- C (space group Fd-3m), vacancy of C, charge -1, spin 3/2, about Td symmetry, nucleus: C with 3 C at 1.50 Å, with the most spin, mean of 4 alike: hybrid DFT (HSE06) ¹³C Fermi contact term a 94.5 MHz, dipolar part of the ¹³C hyperfine interaction, (A∥ − A_iso)/2 21.0 MHz, net unpaired spin inside the atomic Voronoi polyhedron 0.590 electrons, s contribution to the site's PAW-sphere spin magnetisation 0.049 electrons, l = 1 component of the spin population in the atom's PAW sphere 0.344 electrons